{"formula": "monoclinic CeS2I2", "sg": "C2/m", "xc": "r²SCAN+rVV10", "avg. Bader charge (Ce) [e]": 1.85, "avg. Bader charge (S) [e]": -0.42, "avg. Bader charge (I) [e]": -0.51}
{"formula": "BaCuGa6", "sg": "P4/mmm", "xc": "r2SCAN", "avg. Bader charge (Ba) [e]": 1.17, "avg. Bader charge (Cu) [e]": -0.37, "avg. Bader charge (Ga) [e]": -0.13}